DFT (r2SCAN) run on Mo₂RhAg (Pmmm), at the lattice parameters of Mo₂RhNi finished: mean nearest-neighbor separation = 2.597 Å, mean distance between the silver site and the 12 closest atoms = 2.707 Å
B3LYP run on Sn2PtSSe5 (P3m1), at 4 GPa finished: calculated lowest direct bandgap = 1.962 eV
hybrid DFT (HSE06) run on BeGeN₂ (I4̄2d) finished: formation energy per atom = -0.68 eV per atom
DFT-LDA run on VNi2 (Cmcm) finished: N(E) within ~0.2 eV of EF = 1.014 states/eV per atom, near-EF spin polarization = -1.20 %, largest atomic spin magnetic moment = 0.284 μB
DFT (PBEsol) run on Zr₄AlC₂Sb (P6̄m2) finished: mean atomic volume = 17.2 Å³/atom
DFT (PBEsol) run on Ca₂ZnAs₂ (Cmc2₁) finished: calculated VBM–CBM gap = 0.78 eV
r²SCAN+rVV10 run on TiZrSSe₃ (P3m1), at the lattice parameters of TiPtSSe₃ finished: mean nearest-neighbor separation = 2.558 Å, mean distance between the zirconium site and the 6 closest atoms = 2.591 Å
hybrid DFT (HSE06) run on Ba₂AgO₂F (R3̄m) finished: mean atomic volume = 22.8 Å³/atom